Simulation summary

## CH$_2$CH$_2$I on the (111) surface of rhodium precovered with 6.0 chlorine atoms per nm², 1.01 nm² surface supercell
rev-vdW-DF2 results
shortest bond from adsorbate C to surface Rh: 2.12 Å
shortest bond from adsorbate I to surface Rh: 2.66 Å
longest C-H bond length within the adsorbate: 1.10 Å
C-C bond length within the adsorbate: 1.50 Å
C-I bond length within the adsorbate: 2.19 Å